formula  symmetry  case  functional  result
NbGaAl4  P6322  -  r²SCAN  bulk modulus B 116 GPa
InZn2Ge2N5  C222_1, no. 20  temperature: 300, grain: 20  Boltzmann equation in PET-MAD, on a structure that the potential relaxed and DFT didn't  mean phonon thermal conductivity κ_ph at room temperature and 20 nm grain size from the Boltzmann transport equation with a machine-learned interatomic potential 5.64 W m-1 K-1
Ru7Hf4As6  P2_1/m, no. 11  -  r²SCAN  calculated E_g 0.0 eV
GaTi3N  Pm-3m, no. 221  -  r²SCAN  density 5.51 g/cc; decomposition energy ΔE_d (compound minus competing phases) 111 meV per atom; E_coh per atom 5.40 eV/atom; D(E_F) 0.82 per eV per atom